Simulation summary

compound  system  theory  remark  result
Ge(001) 2×1 surface without co-adsorbates  reaction F* + H* → HF(g) (recombinative desorption) at the two atoms of one dimer (Ge-F and Sn-H), 2.56 nm² surface cell  RPBE//r²SCAN+rVV10  r2SCAN+rVV10 missed its lab check on barriers  energy barrier 1.49 eV; backward barrier from the adsorbed products 0.82 eV
clean AlN(0001)-2×2 with Al adatoms  reaction Si2H6(g) → SiH3* + SiH3* (dissociative adsorption; SiH3 goes to the Al adatom and SiH3 to the Al rest atom) at an adatom and the nearest rest atom (bare Al and bare Al), 1.00 nm² cell  RPBE//r²SCAN+rVV10  r2SCAN+rVV10 missed its lab check on barriers; one fragment hasn't reached its own site; the saddle may be that of another motion  energy barrier relative to the adsorbed reactants 0.04 eV; relative energy of the TS (separated reactants = 0) -0.03 eV
otherwise H-covered diamond(001)-2×1  reaction PH2* → PH* + H* (decomposition of an adsorbed fragment; the group's H moves to a surface C atom that is bonded to its site) at the two atoms of one dimer (C-PH2 and bare C), 1.01 nm² cell  rev-vdW-DF2//r²SCAN+rVV10  r2SCAN+rVV10 missed its lab check on barriers  energy barrier 0.56 eV; reverse barrier height E_b,rev 1.61 eV
α-cristobalite SiO₂(101) with a surface F concentration of 4.9 × 10¹⁴ atoms/cm²  etch step (*O)3SiF + H(g) → (*O)2SiF• + *OH (H• breaking the Si-O back bond, from the O side), 1.63 nm² surface cell  r²SCAN+rVV10  this method missed its lab check on barriers; a lower path may exist; semilocal DFT tends to lower or remove radicals' barriers  activation barrier relative to the adsorbed reactants 1.65 eV; relative TS energy (separated reactants = 0) 1.57 eV; back-reaction barrier 0.60 eV; overall activation barrier ΔE‡ (largest uphill difference between any state and a subsequent one) 1.65 eV
hydroxylated rutile-SnO₂(110) carrying 4.7 terminal OH nm⁻² and 4.7 bridging OH nm⁻²  reaction O-H* + AlMe3 → O-AlMe2* + CH4 (first ligand exchange), 1.29 nm² surface cell  HSE06-D3(BJ)//r²SCAN+rVV10  r2SCAN+rVV10 missed its lab check on barriers; other bonds change too; sensitive to the slab's thickness  activation barrier relative to the adsorbed state 0.15 eV; saddle-point energy relative to the separated reactants -1.26 eV; backward barrier from the adsorbed products 1.94 eV; overall energy barrier including desorption (largest rise from any state to a later one) 0.22 eV
otherwise clean GaAs(110) surface  reaction H* + H* → H2(g) (recombinative desorption) at two bonded surface atoms (Al-H and As-H), 1.35 nm² surface cell  r²SCAN+rVV10  this method missed its lab check on barriers; a higher saddle may lie on the way  energy barrier 1.23 eV; backward barrier from the adsorbed products 1.04 eV
hydrogen-terminated 4H-SiC(0001) with one Si-H bond per top-layer Si atom  etch step (*C)3Si• + Cl2(g) → (*C)3SiCl + Cl(g) (the dangling bond taking Cl from Cl2), 0.98 nm² surface cell  r²SCAN+rVV10  this method missed its lab check on barriers; no saddle was found; on the hexagonally stacked one of this polytype's two terraces; semilocal DFT tends to lower or remove radicals' barriers  activation energy relative to the start of the reaction path 0.00 eV; overall energy barrier (largest increase from any state to a subsequent one, including desorption) 0.27 eV
hydroxyl-covered (0001) face of hexagonal La₂O₃ with an areal density of 10.0 OH nm⁻²  reaction O-H* + O-Ta(NtBu)(NEt2)2* → (O)2Ta(NtBu)(NEt2)* + HNEt2 (later ligand exchange; following O-H* + Ta(NtBu)(NEt2)3 → O-Ta(NtBu)(NEt2)2* + HNEt2; the grafted Ta is bonded to one O and one OH of the surface), 1.20 nm² surface cell  RPBE//r²SCAN+rVV10  r2SCAN+rVV10 missed its lab check on barriers; may be largely strain; other bonds change too  energy barrier 0.79 eV; backward barrier from the adsorbed products 0.32 eV